1. TaAsO5 (P4/nmm): SevenNet-0 (machine-learned potential) elastic stiffness c44 46.83 GPa, highest Γ-point phonon frequency of the simulation cell 962.8 1/cm
2. hexagonal NbTaSc2N4 (P-6m2): PET-MAD-S 1.6 (machine-learned potential) elastic stiffness c44 184.2 GPa, Poisson's ratio νH in the Hill approximation 0.201, polycrystalline longitudinal sound velocity 7.837 km/s, shear sound speed (polycrystalline) 4.793 km/s, Debye temperature from elastic wave velocities 713.8 K
3. InGa2Bi3 (I-4m2): PBE elastic stiffness c44 21.00 GPa, Poisson's ratio νH in the Hill approximation 0.292, polycrystalline longitudinal sound velocity 2.853 km/s, shear sound speed (polycrystalline) 1.546 km/s, Debye temperature from elastic wave velocities 156.1 K
4. GaAlO3 (R-3c): PBEsol elastic stiffness c44 91.14 GPa
5. rhombohedral ZnZrO3 (zinc zirconate) (R3c): rigid-ion Morse (force field) elastic stiffness c44 111.4 GPa
6. chalcopyrite cadmium silicon arsenide: r2SCAN elastic stiffness c44 47.57 GPa, Poisson's ratio νH in the Hill approximation 0.283, polycrystalline longitudinal sound velocity 4.771 km/s, shear sound speed (polycrystalline) 2.626 km/s, Debye temperature from elastic wave velocities 302.3 K
7. trigonal Sn2Si5Ge (P3m1): GFN1-xTB (tight binding) elastic stiffness c44 24.23 GPa, highest Γ-point phonon frequency of the simulation cell 402.7 1/cm, E_mix (ref. SnGe3 and SnSi3, both P3m1) -8.088 meV per atom, Poisson's ratio νH in the Hill approximation 0.318, Vickers hardness (empirical model) 4.189 GPa, polycrystalline longitudinal sound velocity 5.246 km/s
8. rhombohedral SnPbI4 (R-3m): PET-OMat-S+D3(BJ) (machine-learned potential) elastic stiffness c44 5.99 GPa
9. wurtzite aluminum arsenide (P63mc): PET-MAD-S 1.6 (machine-learned potential) elastic stiffness c44 31.80 GPa
10. rhombohedral AlGaP2 (R3m): GFN1-xTB (tight binding) elastic stiffness c44 33.32 GPa
11. rhombohedral SnSb2Se2Te2 (R3m): rVV10 elastic stiffness c44 25.49 GPa, Poisson's ratio νH in the Hill approximation 0.260
12. trigonal Ta2HfC3 (P-3m1): MACE-MPA-0 (machine-learned potential) elastic stiffness c44 246.6 GPa
13. trigonal Fe2Mn (P-3m1): MACE-MPA-0 (machine-learned potential) elastic stiffness c44 71.43 GPa, Poisson's ratio νH in the Hill approximation 0.208, polycrystalline longitudinal sound velocity 5.253 km/s, shear sound speed (polycrystalline) 3.191 km/s, Debye temperature from elastic wave velocities 468.3 K
14. InGaSb2 (P3m1): PBEsol (remark: doubtful: the k-mesh, or the interpolation on it, may be too coarse) elastic stiffness c44 19.53 GPa, Poisson's ratio νH in the Hill approximation 0.280, polycrystalline longitudinal sound velocity 3.704 km/s, shear sound speed (polycrystalline) 2.046 km/s, Debye temperature from elastic wave velocities 214.9 K
15. rhombohedral Al3Ga2AsSb4 (R3m): MACE-MPA-0 (machine-learned potential) elastic stiffness c44 22.42 GPa
16. trigonal Hg2SSe (P3m1): PET-OMAD-S (machine-learned potential) elastic stiffness c44 11.94 GPa, Poisson's ratio νH in the Hill approximation 0.382, polycrystalline longitudinal sound velocity 3.020 km/s, shear sound speed (polycrystalline) 1.318 km/s, Debye temperature from elastic wave velocities 147.6 K
17. tetragonal NbTaNa2O6 (P4mm): MACE-MPA-0 (machine-learned potential) elastic stiffness c44 45.24 GPa, highest Γ-point phonon frequency of the simulation cell 891.2 1/cm, Poisson's ratio νH in the Hill approximation 0.294, polycrystalline longitudinal sound velocity 6.405 km/s, shear sound speed (polycrystalline) 3.460 km/s, Debye temperature from elastic wave velocities 490.2 K
18. Ti2PdZn (P4mm): PET-OMat-S (machine-learned potential) elastic stiffness c44 86.46 GPa, Poisson's ratio νH in the Hill approximation 0.315, polycrystalline longitudinal sound velocity 5.252 km/s, shear sound speed (polycrystalline) 2.729 km/s, Debye temperature from elastic wave velocities 363.3 K
19. chalcopyrite MgSiP2 (I-42d): LDA elastic stiffness c44 53.66 GPa, Poisson's ratio νH in the Hill approximation 0.302, polycrystalline longitudinal sound velocity 7.345 km/s, shear sound speed (polycrystalline) 3.913 km/s, Debye temperature from elastic wave velocities 476.4 K
20. tetragonal Cr2WNbN2 (P4/nmm): MACE-MPA-0 (machine-learned potential) elastic stiffness c44 74.38 GPa, Poisson's ratio νH in the Hill approximation 0.337, polycrystalline longitudinal sound velocity 6.278 km/s, shear sound speed (polycrystalline) 3.114 km/s, Debye temperature from elastic wave velocities 468.1 K
21. rhombohedral Ni2CoFe4 (R-3m): MEAM (force field) elastic stiffness c44 57.41 GPa
22. Sr3GaN3 (P63/m): r2SCAN elastic stiffness c44 38.63 GPa, Poisson's ratio νH in the Hill approximation 0.246, polycrystalline longitudinal sound velocity 5.134 km/s, shear sound speed (polycrystalline) 2.980 km/s, Debye temperature from elastic wave velocities 367.9 K
23. tetragonal Al4PAs2Sb (P-42m): GFN1-xTB (tight binding) elastic stiffness c44 35.77 GPa, highest Γ-point phonon frequency of the simulation cell 391.5 1/cm, Poisson's ratio νH in the Hill approximation 0.339, Vickers hardness (empirical model) 3.831 GPa, polycrystalline longitudinal sound velocity 5.227 km/s, shear sound speed (polycrystalline) 2.581 km/s
24. rhombohedral GaBi2InO6 (R3): SevenNet-0 (machine-learned potential) elastic stiffness c44 36.73 GPa, highest Γ-point phonon frequency of the simulation cell 603.5 1/cm, E_mix (ref. In3GaO6 and Bi3GaO6, both R3) -32.57 meV per atom, Poisson's ratio νH in the Hill approximation 0.326, polycrystalline longitudinal sound velocity 4.152 km/s, shear sound speed (polycrystalline) 2.110 km/s
25. rhombohedral AgLaF4 (R-3m): SevenNet-l3i5 (machine-learned potential) elastic stiffness c44 8.61 GPa, Poisson's ratio νH in the Hill approximation 0.375, polycrystalline longitudinal sound velocity 3.834 km/s, shear sound speed (polycrystalline) 1.713 km/s, Debye temperature from elastic wave velocities 223.4 K
26. In4GaAs5 (R3m): PBEsol elastic stiffness c44 24.24 GPa
27. rhombohedral ZnCd3MgTe5 (R3m): SevenNet-0 (machine-learned potential) elastic stiffness c44 9.78 GPa, Poisson's ratio νH in the Hill approximation 0.360, polycrystalline longitudinal sound velocity 3.150 km/s, shear sound speed (polycrystalline) 1.474 km/s, Debye temperature from elastic wave velocities 151.6 K
28. trigonal AlSc2Ga3P5N (P31m): MACE-MPA-0 (machine-learned potential) elastic stiffness c44 21.18 GPa, highest Γ-point phonon frequency of the simulation cell 584.1 1/cm, Poisson's ratio νH in the Hill approximation 0.398, polycrystalline longitudinal sound velocity 5.104 km/s, shear sound speed (polycrystalline) 2.106 km/s, Debye temperature from elastic wave velocities 258.6 K
29. rhombohedral Al3In2As5 (R3m): PET-OMAD-S (machine-learned potential) elastic stiffness c44 25.57 GPa, Poisson's ratio νH in the Hill approximation 0.290, Vickers hardness (empirical model) 4.475 GPa, polycrystalline longitudinal sound velocity 4.690 km/s, shear sound speed (polycrystalline) 2.549 km/s, Debye temperature from elastic wave velocities 289.8 K
30. rhombohedral InZnScO4 (R3m): SevenNet-l3i5+D3(BJ) (machine-learned potential) elastic stiffness c44 48.18 GPa, Poisson's ratio νH in the Hill approximation 0.346, polycrystalline longitudinal sound velocity 6.284 km/s, shear sound speed (polycrystalline) 3.047 km/s, Debye temperature from elastic wave velocities 435.3 K
31. tetragonal Ni9PtMn2 (P4/mmm): MACE-MPA-0 (machine-learned potential) elastic stiffness c44 123.1 GPa, highest Γ-point phonon frequency of the simulation cell 253.9 1/cm
32. Cd2Zn3S3Se2 (R3m): Stillinger-Weber (force field) elastic stiffness c44 33.57 GPa, Poisson's ratio νH in the Hill approximation 0.275, polycrystalline longitudinal sound velocity 4.919 km/s, shear sound speed (polycrystalline) 2.741 km/s, Debye temperature from elastic wave velocities 319.4 K